r2SCAN+rVV10 run on clean InSb (110) facet, reaction SiH4(g) → SiH3* + H* (dissociative adsorption; SiH3 goes to the Sb atom and H to the In atom) at two bonded surface atoms (bare In and bare Sb), surface supercell of 1.80 nm² finished: d(Si–Sb) at the TS (bond formed) = 2.98 angstrom, d(H–In) at the TS (bond formed) = 2.08 angstrom, d(Si–H) at the TS (bond cleaved) = 1.59 angstrom, minimum possible magnitude of the imaginary frequency at the saddle point = 223 cm⁻¹